DFT results

In5Ga3Se5S3 [P3m1], Hg incorporated on the Ga sublattice (site 2 of 3), 11.1% Hg doping by r2SCAN+D3(BJ)-ATM (remark: doubtful) => total magnetization of the cell 0.125 μB, largest local magnetic moment (spin contribution) 0.011 μB
NbFe4Pt5 intermetallic [P4/mmm], (110)-oriented surface, slab thickness = 7.7 Å by HSE06 (remark: doubtful: it includes the strain energy of another functional's geometry) => surface energy σ 2.1 J/m^2
Sr2Pd4Zn5 intermetallic [Fmmm], In incorporated on the Zn sublattice (site 3 of 3), on 1 of 15 sublattice sites by HISS => average DOS within approximately ±0.4 eV of the Fermi level 0.302 states/eV per atom
rutile CrO2 [P42/mnm], (100) surface, 8.8 Å film by PBEsol => surface energy σ 1.1 J/m^2
AlS (aluminum monosulfide) [Pnnm] by PET-MAD-S 1.6 (machine-learned potential) => bulk elastic modulus 38 GPa
magnesium aluminum boride Mg2Al3B10 [P6/mmm], Ag incorporated on the Mg sublattice, 12.5% Ag doping by PBEsol+D3(BJ) (remark: doubtful: differences from other cells or methods may come from unequal k-meshes, smearings or other settings) => average DOS within approximately ±0.4 eV of the Fermi level 0.122 states/eV per atom
PtCuGa4 intermetallic [P4/mmm], (101)-oriented surface, slab thickness = 6.7 Å by HSE06 => calculated band gap 0.0 eV
Cr3Al4 [I4/mmm], (100) surface, 7.5 Å film by AM05 (remark: doubtful) => vacuum work function 3.7 eV
PbC4O4 (lead squarate) [I4_1/amd], neutral C-site vacancy (2-fold site), 36-atom supercell, elemental reference states by r2SCAN+rVV10 => formation enthalpy 1.6 eV
LaRuNiGa2 intermetallic [P4/nmm], (100)-oriented surface, slab thickness = 4.3 Å by r2SCAN => average nearest-neighbor distance 2.420 Å, separation of the film's two opposite outermost atomic planes 3.218 Å, smallest interatomic separation 2.359 Å
pyrite-type tin dioxide [Pa-3], Si incorporated on the O sublattice, on 1 of 16 sublattice sites by LDA => calculated maximum gap around the Fermi energy 0.856 eV, calculated energy separation between the highest filled and lowest empty states 0.081 eV [experiment: undoped SnO2 (rutile, P42/mnm): band gap = 3.7 eV]
Ta3Nb5C4N4 [Cm], O substituting for N (site 4 of 4), 1 in 12 by PBEsol => average DOS within approximately ±0.4 eV of the Fermi level 0.392 states/eV per atom
α-cristobalite GeO2 [P41212] by sX-LDA => calculated smallest direct gap 5.326 eV [experiment: GeO2 (rutile, P42/mnm): band gap = 4.68 eV]
Sc6Sn2O [P-3m1] by HSE06 (remark: doubtful: it includes the strain energy of another functional's geometry) => formation enthalpy -1.1 eV/atom
K4H3Cl [Cmmm], neutral H-site vacancy (site 1 of 2), calculated in a cell of 48 atoms by r2SCAN => average outward breathing displacement of the defect's nearest neighbours 0.075 Å, largest displacement of a host atom 0.106 Å
Ni5SiSe2 [I4/mmm], sheet, 2 layers by r2SCAN => vacuum work function 4.8 eV
cesium silver fluoride Cs3AgF4 [Immm] by WC => calculated smallest direct gap 2.201 eV
Ta8Al [I4/mmm], neutral Ta vacancy (next to 1 Al and 13 Ta), 27-atom cell by HSE06 => average DOS within approximately ±0.4 eV of the Fermi level 0.719 states/eV per atom
CaLaY2Ru intermetallic [P4/mmm], neutral Y-site vacancy (site 1 of 2), calculated in a cell of 30 atoms by PBEsol => average DOS within approximately ±0.4 eV of the Fermi level 1.008 states/eV per atom
Cu3Ga intermetallic [Pm-3m] by HISS => average DOS within approximately ±0.4 eV of the Fermi level 0.223 states/eV per atom
antiperovskite Ni3InN, Zn incorporated on the In sublattice, on 1 of 8 sublattice sites by r2SCAN+SOC => average DOS within approximately ±0.4 eV of the Fermi level 0.441 states/eV per atom
sodium cobalt oxide Na3CoO2 [P4_2/mnm], (100)-oriented surface, slab thickness = 13.9 Å by r2SCAN+rVV10 => net magnetic moment μ 0.3 μB per atom
cesium magnesium manganese chloride Cs2MgMnCl6 [I4/mmm], Br incorporated on the Cl sublattice, on 1 of 18 sublattice sites by evGW@r2SCAN => calculated maximum gap around the Fermi energy 6.217 eV, calculated energy separation between the highest filled and lowest empty states 6.217 eV
Ga7P2As2Sb3 [P1], Zn incorporated on the Ga sublattice (next to 4 Sb), on 1 of 14 sublattice sites by r2SCAN => length of lattice vector a 4.037 Å, cell length b 5.817 Å, lattice constant c 14.90 Å, mean dopant-site bond length (CN = 4) 2.575 Å, change in average atomic volume -0.618 %
In2GaAs2Sb [I-4m2], (100) surface, 10.7 Å film by r2SCAN => surface energy σ 0.5 J/m^2
hafnium zirconium carbide Hf2Zr3C5 [C2/m], N incorporated on the C sublattice (next to 4 Hf and 2 Zr), on 1 of 15 sublattice sites by r2SCAN => substitution energy E_sub -2.2 eV
SrHN [Pnma], (001) surface, 11.1 Å film by r2SCAN => ionisation energy 2.5 eV
InWO4F [C2/m], neutral W-site vacancy, calculated in a cell of 42 atoms by r2SCAN (remark: doubtful: this method may have relaxed the cell to another structure than the given one) => calculated maximum gap around the Fermi energy 1.682 eV, calculated energy separation between the highest filled and lowest empty states 1.682 eV
hafnium molybdenum tin selenide HfMoSn3Se10 [Cm], 2D sheet, 2-layer-thick film by rev-vdW-DF2 => cleavage energy 0.4 J/m^2
La8GeSe7 [I4/mmm], P incorporated on the Se sublattice (site 2 of 2), on 1 of 14 sublattice sites by PBEsol => average DOS within approximately ±0.4 eV of the Fermi level 0.514 states/eV per atom
tetragonal yttrium fluorosulfide, (100)-oriented surface, slab thickness = 3.7 Å by r2SCAN => ionisation energy 6.7 eV
HgZnS2 [Pna21], (100) surface, 10.2 Å film by HSE12s => calculated band gap 2.2 eV